Compound  Space group  System  Theory  Remark  Cell spin magnetic moment [Bohr magnetons]  Largest single-site spin moment (m_max) [Bohr magnetons]
InGaSe2  P-6m2  Pb substituting for In, 1 in 8  revPBE+D3(BJ)  doubtful: the moment doesn't fit the electron count, so bands are partly filled on this k-mesh  0.736  0.242
Ag2PbO2  C2/c  N substituting for O, 25% N  DFT-PBE  doubtful: the moment doesn't fit the electron count, so bands are partly filled on this k-mesh  0.703  0.237